Computed values

At the PBEsol level, the band of the bend of SiH bonded to three Si (the higher in wavenumber of 2 such; one mode per cell) at the reacting site after the step Si2H5* → SiH* + SiH4(g) (at two bonded surface atoms (Si-Si2H5 and Si-H)) on otherwise H-terminated Si(110) (1.3 nm² surface cell) (remark: not checked against measurements; the product may have lower forms; rough, from few k-points) shows an integrated IR absorption intensity per cell, summed over both in-plane polarisations of 370 km/mol.

At the r²SCAN+rVV10 level, pseudomorphic Rh on clean TaC(100) (remark: this method missed its lab check on wetting) shows a differential formation energy per atom of monolayer 1, unstrained bulk metal reference (wetting if negative) of 0.50 eV, an energy change per atom on transferring metal from its unstrained bulk to monolayer 2 of 0.54 eV, an energy change per atom on transferring metal from its unstrained bulk to monolayer 3 of -0.05 eV, an areal energy cost of depositing the first monolayer from the bulk metal (negative if favorable) of 0.81 J m⁻² and a cohesive energy per atom of the first monolayer on the substrate, including film–substrate bonding, vs. free atoms (positive = bound) of 5.29 eV.

At the r²SCAN + Landauer transport level, S at the [11̄0]-tilt Σ3 (111) symmetric grain boundary in bcc Mo (interstitial impurity, 1.45 impurity atoms per nm²) (remark: this method missed its lab check on pure metals' clean boundaries; may not be converged) shows a solute-induced increase in specific grain boundary resistance of 0.055 fΩ m², an AR of 0.841 fΩ m², an electron reflection coefficient R (mean) of 50.5 % and a ballistic Landauer conductance per unit area of 0.5997 ×10¹⁵ S/m².

According to HISS, near-interfacial V_O defect containing 2 added F atoms, a-Al₂O₃ on a-In₃GaZn₂O₈ (a-Al₂O₃ side of interface 2, d = 0.4 Å) (remark: one site in one model; a nearby site is lower; a lower state of another sort isn't counted; includes a wider rearrangement of the stack; a lower structure may be missing; not checked against measurements) has a total detachment energy of 2 F to free atoms, Fermi level at the valence band edge of amorphous In₃GaZn₂O₈ of 4.30 eV, a total energy gain from adding 2 free F atoms, with the Fermi level in the middle of the gap of amorphous In₃GaZn₂O₈ of 7.48 eV and an Eb relative to 2 free F atoms (positive if bound), EF at the CBM of a-In₃GaZn₂O₈ of 10.67 eV.

According to PBEsol, a substitutional In dopant (In_Co) in face-centered cubic Co has an on-site magnetic moment of the solute of -0.1 Bohr magnetons and a change in total magnetic moment due to the defect of -3.4 Bohr magnetons.

At the r²SCAN + T-matrix and Boltzmann transport level, a La atom occupying a C lattice site (La_C) in 4H-SiC (space group P6₃mc) (4H polytype, off-center La on the hexagonal C site, charge state -1, free-carrier scattering neglected, defect concentration 1×10²⁰ cm⁻³, directionally averaged) (remark: this method missed its lab check on dopants that give free carriers; the defect's scattering is probably a little low) shows a κL (300 K, boundary MFP 20 nm) of 20.7 W m-1 K-1, a κL (300 K, boundary MFP 100 nm) of 38.0 W m-1 K-1 and a κL (300 K, boundary MFP 1000 nm) of 56.5 W m-1 K-1.

According to CCSD(T)//ωB97X-D3(BJ), gaseous BHF (name: fluorohydridoboron) (remark: not checked against measurements) has an IE_v of 9.17 eV, a vertical electron affinity EA_v of 0.06 eV, an adiabatic electron affinity of 0.34 eV and an anion vertical detachment energy of 0.65 eV.

At the r²SCAN ΔSCF on r²SCAN+rVV10 geometries level, a surface O atom (bonded to 2 Hf, and to Hf of the adsorbate; 0.1 Å above the adsorbate-free surface's top heavy atom) beside intact adsorbed HfCp(NMe2)3 on clean (1̄11) face of HfO₂ in the monoclinic phase (adsorbate coverage of 0.76 per nm²) (remark: its lab check passed, but had no case like this) shows an O 1s core ionization energy (relative to the vacuum level of the surface with no adsorbate, calibrated using one experimental peak) of 534.83 eV, an O 1s chemical shift referenced to the substrate's own O 1s line of -0.66 eV, an initial-state component of the O 1s binding energy shift with respect to the substrate line of -0.62 eV and a relaxation contribution to the O 1s chemical shift with respect to the substrate peak of -0.04 eV.

At the B2GP-PLYP-D3(BJ)//ωB97X-D3(BJ) level, the gas-phase dissociative electron attachment e⁻ + Sn(SiCl3)Cl3 → SnCl3⁻ + SiCl3 (remark: not checked against measurements) shows a thermochemical threshold Eth(0 K) of -1.47 eV.

At the DD-r²SCAN level, an Ag atom occupying an Al lattice site (Ag_Al) in α-Al₂O₃ (most stable geometry for each charge state) (remark: not checked against measurements) shows a trap level Et − Ev (−2/−1) of 4.80 eV, a pressure coefficient of the (-1/-2) transition level relative to the valence band maximum of 21 meV/GPa and a pressure derivative of the (-1/-2) level depth below the conduction-band minimum of 29 meV/GPa.

At the transition-state theory on HSE06-D3(BJ)//r²SCAN+rVV10 level, the etch step (*O)2Si(OH)2 + HCl(g) → (*O)2SiCl(OH) + H2O(g) (HCl replacing OH) on amorphous SiO2 with 4.1 OH per nm² (at a site where one Si atom starts bonded to O at 1.60, O at 1.63, O at 1.64, O at 1.64 Å, 1.45 nm² cell) (remark: r2SCAN+rVV10 missed its lab check on barriers; one patch of a glass that a learned potential made; one site of one small amorphous model; the surface is metastable, as it has a lower form) shows a log10 of the rate in s⁻¹ at which a free site reacts over the barrier with the gas at 1 Torr, 25 °C of -9.1, a log10 of the rate in s⁻¹ at which a free site reacts over the barrier with the gas at 1 Torr, 250 °C of -4.1, a log10 of the rate in s⁻¹ at which a free site reacts over the barrier with the gas at 1 Torr, 600 °C of -1.4, a log10 of the rate constant (s⁻¹) from the adsorbed state at 25 °C of -4.9, a log10 of the rate constant (s⁻¹) from the adsorbed state at 250 °C of 2.3 and a log10 of the rate constant (s⁻¹) from the adsorbed state at 600 °C of 6.2.

At the HSE06 level, oxygen interstitial (O_i) in low-density amorphous InGaZnO₄, density 5.53 g/cc (at a site where it rests at charge 0 as a peroxide ion, with O bonded to Zn at 2.06 Å, Ga at 2.23 Å, In at 2.43 Å, and O bonded to Zn at 2.03 Å, In at 2.19 Å, Fermi level at the conduction band minimum, against ½O2) (remark: a learned potential made the glass; not checked against measurements, and a related check on crystals missed; a single hole may be bound too weakly; one site in one model) shows an E_f (q = -1) of -0.04 eV.